Calculated properties

At the TASK on r²SCAN geometries level, Te-site-doped CdTe (F-43m) with 9.0×10²⁰ P atoms per cm³ (6.25% of that sublattice) (periodic array of neutral dopants, at the undoped r2SCAN+rVV10 lattice, no spin-orbit coupling) (remark: not checked against measurements) shows a number of free holes per dopant of 1. According to transition-state theory on r²SCAN+rVV10, the reaction In-O + NH3 → In-NH2 + H-O of one molecule with one In-O bond in amorphous In2O3 (at one 2.24 Å bond picked as typical, with the attacked In bonded to 6 O, and the leaving O to 4 In at angles of 99°, 100° and 103° to the bond) (remark: not checked against measurements; a learned potential made the glass; other bonds change too; includes the molecule's move from another atom, where it may react more easily; rough, as the saddle's unstable mode wasn't resolved; the attacked bond doesn't fully break; no tunnelling or back reaction) has a log10 of the prefactor in s⁻¹ (including the zero-point term, 25 °C) of 13.7, a log10 of the prefactor in s⁻¹ (including the zero-point term, 400 °C) of 13.2 and a log10 of the prefactor in s⁻¹ (including the zero-point term, 900 °C) of 13.1. According to r²SCAN on PBEsol geometries, Ar on Pt's site at the 1/2⟨110⟩ 60° dislocation in Pt [Fm-3m] (Burgers vector 1/2⟨110⟩, line along ⟨110⟩, glide plane (111), one defect per 8.3 Å of line) (remark: this method missed its lab check in other metals) has a binding energy to the dislocation (positive if they attract) of 1.82 eV. According to HSE06, an Y–Ga defect pair (Y_Al–Ga_Al) in wurtzite AlN [P6_3mc] (charge +1, spin 1/2, about C1 symmetry, nucleus: Ga with 4 N at 1.90 to 1.97 Å, part of the defect, 1.97 Å from the atom with the most spin) has a quadrupole coupling eQVzz/h of ⁶⁹Ga of 27.1 MHz, a field-gradient asymmetry η of 0.37, a net spin on the atom (in its Voronoi cell) of -0.008 electrons, a net s spin on the atom (in its PAW sphere) of -0.005 electrons, a net p spin on the atom (in its PAW sphere) of -0.009 electrons and a net d spin on the atom (in its PAW sphere) of 0.007 electrons. According to rev-vdW-DF2, the reaction Hf(NH2)CpCl* → Hf(NH2)Cl* + (Cp)* on Hf/N-terminated HfN(100) (remark: this method missed its lab check; a much lower path may exist) has an activation barrier from the adsorbed reactant of 1.36 eV. According to HSE06 on r²SCAN geometries, a Zn atom (with a share of the trapped electrons; neighbours O at 1.99, 2.03 and 2.13 Å; nearest metal Ga at 2.47 Å; 2.48 Å from the defect) at interstitial H (charge -1; as a hydroxyl; nearest metals Zn at 2.4 Å, Ga at 2.4 Å, Zn at 2.5 Å, Zn at 2.7 Å and Zn at 2.7 Å) in a-Ga-Zn-O (cation ratio Ga:Zn = 1:5) (remark: such values missed their lab check; a learned potential made the glass; metals trap two of the electrons, and in HSE06 such forms are almost never as stable as charge +1; includes a lasting rearrangement of the glass) has a quadrupole coupling C_Q of ⁶⁷Zn of -23.0 MHz and a field-gradient asymmetry η of 0.49. At the LAK on r²SCAN geometries level, an O atom (bonded to 1 In and 2 Ga; 3.07 Å from the defect) at an O vacancy (charge 0; the missing O was bonded to 2 In and 2 Ga; nearest metals Ga at 1.6 Å, In at 2.1 Å, Ga at 2.2 Å, In at 2.4 Å and Ga at 3.4 Å) in amorphous In-Ga oxide (In:Ga = 2:1) (remark: such values missed their lab check; a learned potential made the glass; the structure isn't a minimum in HSE06) shows a quadrupole coupling C_Q of ¹⁷O of 4.61 MHz. According to HSE06 + one-dimensional multiphonon theory, S on O's site next to a vacancy of O in monoclinic HfO2 [P21/c] (on the O site with 3 Hf neighbours at a mean 2.08 Å and the O site with 3 Hf neighbours at a mean 2.08 Å, net spin 0 μB at charge +2 and 1 μB at charge +1, in a metastable form at charge +1) (remark: it has rearranged away from the named sites; from an extrapolated curve; near or past the s-wave limit, so it only shows fast capture; depends on where the coupling is taken; such values missed their lab check badly, and real capture can be far faster) has a direct multiphonon capture cross-section at 300 K (electron capture at charge +2) of 4.5e-14 cm², a direct multiphonon capture cross-section at 150 K (electron capture at charge +2) of 6.3e-14 cm², a direct multiphonon capture cross-section at 450 K (electron capture at charge +2) of 4e-14 cm², a direct multiphonon capture coefficient at 300 K (electron capture at charge +2) of 4.2e-07 cm³/s and an activation energy of the capture cross-section near 300 K (electron capture at charge +2) of -0.01 eV. According to CCSD(T)//ωB97X-D3(BJ), the reaction of Al(C2H5)(CH3O)2 with CH3OH to form Al(CH3O)3 and C2H6 in the gas phase has a reaction enthalpy at 298 K of -138.8 kJ/mol. According to optB88-vdW//rev-vdW-DF2, NH2 adsorbed on I-precovered Mo(110) with 6.2 I atoms per nm² (1.12 nm² cell) (remark: the same calculation in rev-vdW-DF2 missed its lab check on clean surfaces) has a formation energy (against NH3(g) and H2(g)) of -0.88 eV and a change in adsorption energy from the clean surface (positive if weaker) of 0.38 eV. According to r²SCAN-D4/SMD//B3LYP-D4 with no outer waters, the conversion of [Hf(OH)6]²⁻ and C2H6O2 to [Hf(C2H5O2)(OH)5]²⁻ and H2O in the aqueous phase (ligand, in any protonation state: ethylene glycol) (remark: not checked against measurements, and ωB97M-V/SMD's mean absolute error on binding constants is 9.3 log units) has a log10 of the equilibrium constant at 25 °C of 1.6. At the PBEsol ΔSCF on r²SCAN+rVV10 geometries level, a surface Ti atom (bonded to 5 O, and to F of the adsorbate; 0.9 Å below the adsorbate-free surface's top heavy atom) beside intact adsorbed octafluorocyclobutane on TiO2(101) (anatase, clean surface) (coverage 0.86 per nm²) (remark: its lab check passed, but had no case like this; its calibration, in a metal, may not carry over; less sure for a transition metal in a compound) shows a core-level Ti 2p3/2 binding energy (from the vacuum level of the adsorbate-free surface, calibrated to one measured line) of 462.90 eV.